Formula & Symmetry & System & Theory & Remark & Result \\
\hline
tetragonal calcium lanthanum niobium oxide (Ca$_2$LaNbO$_6$) & #123 & - & GGA-PBE & - & formation energy -2.56 eV per atom \\
orthorhombic scandium niobium germanide (ScNbGe$_2$) & #31 & - & PET-OMat-S (machine-learned potential) & - & bulk modulus 116 GPa \\
monoclinic magnesium cadmium zinc sulfide (MgCdZn$_2$S$_4$) & #6 & - & revPBE+D3(BJ) & doubtful: it includes the strain energy of another functional's geometry & formation energy -0.98 eV per atom \\
trigonal Al$_3$P$_2$As & #156 & - & r2SCAN+D3(BJ) & - & lowest optical phonon at the zone centre (negative if imaginary) 82.81 cm⁻¹; mean electronic relative permittivity 7.581 \\
rhombohedral ordered MgTe$_{0.25}$Se$_{0.75}$ & #160 & - & GGA-PBE & - & hole mass (harmonic mean over directions) 0.505 m_e; shear modulus (Hill average) 15.05 GPa; Young's modulus (Hill average) 40.27 GPa; elastic constant C11 65.97 GPa; elastic constant C12 30.89 GPa \\
orthorhombic strontium ruthenium oxide (SrRuO$_3$) & #62 & shear strain of +3% between the [010] and [001] directions & GGA-PBEsol & - & mean distance to the nearest neighbour 2.080 Å; shortest distance from Ru to its first shell of neighbours 1.982 Å; longest distance from Ru to its first shell of neighbours 1.988 Å \\
monoclinic titanium hafnium oxide (Ti$_2$HfO$_5$) & #8 & biaxial ε$_∥$ = +1.2%, (001) plane & GGA-PBEsol & - & lattice constant a 9.927 Å; lattice constant b 4.000 Å; lattice constant c 9.467 Å; density 6.262 g/cm³; mean distance to the nearest neighbour 1.983 Å; shortest distance from O to its first shell of neighbours 1.849 Å \\
cubic indium aluminum oxide (InAlO$_3$) & #221 & pressurized to 8 GPa & GGA-PBEsol & - & lattice constant a 3.632 Å; density 6.581 g/cm³; mean distance to the nearest neighbour 1.966 Å; shortest distance from O to its first shell of neighbours 1.816 Å; longest distance from O to its first shell of neighbours 1.816 Å; change in volume -3.688 % \\